When Ti substituting for Ni at the coincidence interface of Si-terminated NiSi2(111) with O-terminated α-quartz SiO2(0001) (1 solute per 0.88 nm², 7:4 surface unit cell match, twist angle 19.1°, SiO$_2$ strain 2.4% and 2.4%) is calculated with DFT-r2SCAN (remark: not checked against measurements; an idealized interface, with no sites tried inside the SiO2; the partner has distorted; the two sides sheared, so it depends on the coverage), the segregation energy from its most stable form, off the lattice sites beside an empty Ni site, in bulk NiSi2 (negative if bound) (most stable site) is -1.95 eV.